DFT results

Task: estimate the PBE+D3(BJ) result for TaPtSe4 (C2/m) (at 3 GPa).
Answer: longest Ta–X distance (X = first-shell neighbor) 2.581 Å and relative volume change -5.984 %

Q: What does HSE03 give for NiMn2SnO6 (R3)?
A: The maximum local spin moment is 4.308 μ_B.

Q: What does DFT (r2SCAN) give for a sheet of NbReS4 (+2.4% biaxial strain in its plane)?
A: The valence band maximum below the vacuum level is 5.78 eV.

Q: What does DFT (PBE) give for Ga2AlAs3 (I-4m2) (on the lattice of In2AlAs3)?
A: The mean nearest-neighbour (NN) spacing is 2.608 Å and the average of the 4 shortest interatomic distances from the Ga site is 2.617 Å.

Task: estimate the DFT (PBE) result for ordered Hf0.5Zr0.5Ge0.5Si0.5O4 (I-4) (+0.75% uniaxial strain along [100]).
Answer: c 10.59 Å, ρ_calc 6.665 g/cm^3, mean nearest-neighbour (NN) spacing 1.801 Å, d_min(Zr–first shell) 2.187 Å, longest Zr–X distance (X = first-shell neighbor) 2.255 Å and average lateral strain -0.243 %

Q: What does DFT (PBEsol) give for PbTaTe3 (P63/mmc) (at 2 GPa)?
A: The DOS within ~0.2 eV of E_F is 0.563 states/eV per atom.

Task: estimate the rev-vdW-DF2 result for Ge2As2Te5 (P-3m1) (-1.6% biaxial strain in the (0001) plane).
Answer: strain energy per atom 4.047 meV atom⁻¹ and mean in-plane normal stress in the tension-positive convention -1.473 GPa

Q: What does DFT (PBEsol) give for beta-Si3N4 (-1.5% biaxial strain in the (10-10) plane)?
A: The c is 2.867 Å, the ρ_calc is 3.238 g/cm^3, the mean nearest-neighbour (NN) spacing is 1.725 Å, the d_min(Si–first shell) is 1.723 Å, the longest Si–X distance (X = first-shell neighbor) is 1.740 Å and the strain component in the direction normal to (10-10) is 1.112 %.
Experiment gives unstrained Si3N4 (β, P63/m) a = 7.606, c = 2.909 Å and a density of 3.2 g/cm³ (whisker).

Q: What does DFT (PBEsol) give for ordered Sr0.5Ca0.5RuO3 (P4/mmm)?
A: The volume is 11.8 Å^3/atom.

Q: What does SevenNet-l3i5 (machine-learned potential) give for InGa3Al2N6 (Pm) (+1% uniaxial strain along [010])?
A: The volume is 12.1 Å^3/atom.

Task: estimate the DFT (PBE) result for ordered AlP0.5Sb0.5 (R3m) (-3% uniaxial strain along [0001], other dimensions held).
Answer: conduction-band effective mass 0.16 m_0

Task: estimate the DFT (PBE) result for PbTiO2S (P4mm).
Answer: softest optical mode frequency at q = 0 (negative if unstable) 90.80 cm⁻¹ and direction-averaged optical dielectric constant 8.516

Task: estimate the DFT (PBEsol) result for TiPtIr2Si4 (Pm) (+3% uniaxial strain along [001], other dimensions held).
Answer: DOS within ~0.2 eV of E_F 0.442 states/eV per atom, strain energy per atom 10.87 meV atom⁻¹ and tension-positive uniaxial stress 7.665 GPa

Task: estimate the DFT (PBEsol) result for Hf2TiVO8 (Cm).
Answer: ΔE_f -3.05 eV per atom

Q: What does PET-OMat-S (machine-learned potential) give for Cd2AsBr (R3m) (remark: without LO-TO splitting)?
A: The highest-frequency Γ mode without LO–TO splitting is 199 cm⁻¹.

Q: What does PBEsol+U give for a 2D slab of MnBr2?
A: The E_vac − E_CBM is 3.19 eV.